Simulation summary

Formula & Space group & System & Theory & Remark & a_iso(⁹¹Zr) [MHz] \\
\hline
monoclinic ZrO2 & P21/c & S on O's site, charge +1, spin 1/2, on the O site with 3 Zr at a mean 2.09 Å, about C1 symmetry, nucleus: Zr with 6 O at 2.06 to 2.27 Å and 1 S at 2.45 Å, 2.45 Å from the atom with the most spin & hybrid DFT (HSE06) & this charge is never the stable one; the isotropic part is numerically unsure by about 3 MHz; the isotropic part lacks core polarization & -5.69 \\